r²SCAN+rVV10 predicts that a surface Pd atom (bonded to 9 Pd, and to Co of the adsorbate; 0.1 Å above the adsorbate-free surface's top heavy atom; one of 2 alike) beside the adsorbed product of the step CoCp(CO)2 → Co(C5H5)(CO)* + CO* on bare Pd(111) (coverage 0.95 per nm²) (remark: may be in another magnetic state; the product may have lower forms) has a Pd-Pd bond length (min) of 2.70 angstrom, a length of the longest palladium–palladium bond of 2.81 angstrom and a Pd–Co(ads) bond length of 2.56 angstrom.